According to r2SCAN, ZrGa2 on Si(001) has an interfacial energy γ of 0.95 J m-2. According to r2SCAN, the LaH₂–ZnO (101̄0) interface has an interfacial energy γ of -2.49 J m-2. At the r2SCAN level, the Ba–AlGaN₂ (0001) interface shows an interfacial energy γ of 0.57 J m-2. At the r2SCAN level, CoSi on 6H-SiC(000-1) shows an interfacial energy γ of 2.05 J m-2.